With PET-OMAD-S (machine-learned potential), we obtain for Sn3Ge4C (space group P3m1) (-1% uniaxial strain along [0001]) a min. optical phonon freq. at Γ (imag. as negative) of 26.66 1/cm.